When a Si atom (in Cl3Si; bonded to 3 Cl, and to 3 Pd of the surface) of reacted SiHCl3 (split into Cl3Si (on Pd) and H (on Pd)) on clean Pd(111) surface (coverage 0.95 per nm²) is calculated with r2SCAN+rVV10 (remark: other products may be lower), the shortest bond length Si-Cl is 2.10 Å, the longest bond length Si-Cl is 2.23 Å, the shortest bond length Si-Pd (to the surface) is 2.39 Å, the longest bond length Si-Pd (to the surface) is 2.47 Å and the height above the adsorbate-free surface's top heavy atom is 1.9 Å.

When a Si atom (bonded to 4 Cl, and to O of the surface) of intact adsorbed SiCl4 on bare m-ZrO$_2$($\bar{1}$11) surface (coverage 0.75 per nm²) is calculated with r2SCAN+rVV10 (remark: at best metastable, as a reacted form is lower), the shortest bond length Si-Cl is 2.12 Å, the longest bond length Si-Cl is 2.21 Å, the bond length Si-O (to the surface) is 1.68 Å and the height above the adsorbate-free surface's top heavy atom is 1.7 Å.

When a Si atom (in Cl3Si; bonded to 3 Cl, and to Al of the surface) of the adsorbed product of the step Si2Cl6 → SiCl3* + SiCl3* (SiCl3 = trichlorosilyl) on pristine AlN(10$\bar{1}$0) (coverage 1.08 per nm²) is calculated with r2SCAN+rVV10 (remark: the product may have lower forms), the shortest bond length Si-Cl is 2.07 Å, the longest bond length Si-Cl is 2.24 Å, the bond length Si-Al (to the surface) is 2.69 Å and the height above the adsorbate-free surface's top heavy atom is 2.5 Å.

When a Si atom (in Cl3Si; bonded to 3 Cl, and to O of the surface) of reacted SiCl4 (split into Cl3Si (on O and Ti) and Cl (on Ti)) on pristine anatase TiO$_2$(101) (coverage 0.86 per nm²) is calculated with r2SCAN+rVV10 (remark: other products may be lower), the shortest bond length Si-Cl is 2.01 Å, the longest bond length Si-Cl is 2.07 Å, the bond length Si-O (to the surface) is 1.60 Å and the height above the adsorbate-free surface's top heavy atom is 1.6 Å.